PET-OMat-S (machine-learned potential) predicts that the (110) surface of MgVO3 in Cmcm (9.3 Å film) has a surface energy per unit area of 1.20 J m-2.
MACE-MPA-0 (machine-learned potential) gives the (101) surface of Y2Sc4Sn3O2 in I4/mmm (8.5 Å film) a surface energy per unit area of 1.02 J m-2.
HSE06 hybrid DFT gives monoclinic HgK2Te2(0 1 0) surface in C2/m (d_slab = 7.0 Å) a surface energy per unit area of 0.10 J m-2.
HSE06 hybrid DFT gives the (10-10) surface of Zr2N in P-3m1 (14.1 Å film) (remark: doubtful: it includes the strain energy of another functional's geometry) a surface energy per unit area of 2.44 J m-2.
DFT (PBEsol) gives the (110) surface of BaSrCdPBi in Cmc21 (13.3 Å film) a surface energy per unit area of 0.72 J m-2.
DFT (PBEsol) gives the (10-10) surface of Cd3SSeTe in P63mc (7.5 Å film) a surface energy per unit area of 0.25 J m-2.
HSE06 hybrid DFT predicts that orthorhombic CoGe2Y(0 0 1) surface in Cmcm (d_slab = 4.1 Å) (remark: doubtful: it includes the strain energy of another functional's geometry) has a surface energy per unit area of 1.33 J m-2.
HSE06 hybrid DFT gives orthorhombic GeNbNi(1 0 0) surface in Pnma (d_slab = 6.2 Å) (remark: doubtful: it includes the strain energy of another functional's geometry) a surface energy per unit area of 2.90 J m-2.